MACE-MPA-0 (machine-learned potential) run on KIrSe2 in R-3m finished: G_H = 30.55 GPa, Young's modulus (Voigt–Reuss–Hill average) = 78.67 GPa, C11 = 132.1 GPa, C12 = 45.40 GPa, C13 = 33.83 GPa, C33 = 82.53 GPa
LAK run on Pb5S2SeTe2 in I4mm, +2.4% biaxial strain in the (110) plane finished: calculated VBM–CBM gap = 1.17 eV
vdW-DF3-opt1 run on CrIr3Ru2 in Amm2 finished: density of electronic states g(E) within roughly 0.2 eV on either side of the Fermi level = 0.774 states/eV per atom
r2SCAN run on ScZn2Ga in Cmcm, on the lattice of YZn2Ga finished: density of electronic states g(E) within roughly 0.2 eV on either side of the Fermi level = 0.340 states/eV per atom
LDA run on Ru2PtNiAl4 in P4mm, on the lattice of Ru2CoNiAl4 finished: density of electronic states g(E) within roughly 0.2 eV on either side of the Fermi level = 0.375 states/eV per atom
SOGGA run on Cu2CdSnTe4 in I-42m, +1.5% uniaxial strain along [100] finished: cell volume per atom = 29.2 Å3/atom
v2-sregTM run on MgScAu4Zn2 in R-3m, R-3m order with 100% unlike pairs finished: density of electronic states g(E) within roughly 0.4 eV on either side of the Fermi level = 0.362 states/eV per atom
HSE12 run on In2O2Te in I4/mmm, on the lattice of Bi2O2Te finished: density of electronic states g(E) within roughly 0.2 eV on either side of the Fermi level = 0.189 states/eV per atom
LDA run on Co7In in Fm-3m, at 7.5 GPa finished: magnetic moment per atom = 1.15 μ_B/atom
r2SCAN run on Pt3AuCd4 in P4/mmm finished: density of electronic states g(E) within roughly 0.2 eV on either side of the Fermi level = 0.261 states/eV per atom
r2SCAN run on VCrB4 in Pmma finished: crystallographic density D_x = 5.184 g/cm3, average nearest-neighbor distance = 1.904 Å, lattice parameter along the a axis = 2.986 Å, lattice constant b = 3.039 Å, unit-cell edge length c = 10.32 Å, mean bond length between the Cr site and its 12 nearest neighbours = 2.295 Å
PET-OMat-S+D3(BJ) (machine-learned potential) run on ordered In0.25Al0.75As in Amm2 finished: energy relative to the Pmm2 ordering = 8.721 meV per atom
SevenNet-l3i5 (machine-learned potential) run on In3NP2 in P3m1, +0.8% biaxial strain in the (0001) plane finished: elastic strain energy = 1.124 meV per atom, average of the two in-plane principal stresses (tension taken as positive) = 1.000 GPa
HSEsol run on NaLaTi2O6 in P4/mmm finished: calculated VBM–CBM gap = 3.35 eV
r2SCAN run on Al4N2AsSb in P3m1, at 20 GPa finished: density of electronic states g(E) within roughly 0.2 eV on either side of the Fermi level = 0.228 states/eV per atom
HSE06 run on Bi2Se2S in R3m finished: calculated VBM–CBM gap = 0.96 eV
rev-vdW-DF2 run on Ti5Sn3 in P63/mcm finished: density of electronic states g(E) within roughly 0.4 eV on either side of the Fermi level = 0.979 states/eV per atom
r2SCAN run on Zr8In4GaSn3 in I4/mmm finished: calculated VBM–CBM gap = 0.00 eV
MACE-MPA-0 (machine-learned potential) run on YTaN2O in P4mm, at 10 GPa finished: cell volume per atom = 13.0 Å3/atom
HSE06+D3(BJ) run on C10H4Sb2S2 in P21/c finished: calculated VBM–CBM gap = 0.00 eV
PET-OMAD-S (machine-learned potential) run on Mo4Cu3 in Fmmm, +2.4% uniaxial strain along [001] finished: cell volume per atom = 13.8 Å3/atom
CAM-B3LYP run on KGaTe2 in I-42d finished: calculated VBM–CBM gap = 4.40 eV
AM05 run on MnPtNi4 in Cmmm finished: density of electronic states g(E) within roughly 0.2 eV on either side of the Fermi level = 1.132 states/eV per atom, spin polarisation of the electronic states near the Fermi level = -45.59 %, largest on-site spin moment = 3.337 Bohr magnetons
PBEsol+SOC run on CrMnSe4 in C2/m finished: magnetic moment per atom = 0.87 μ_B/atom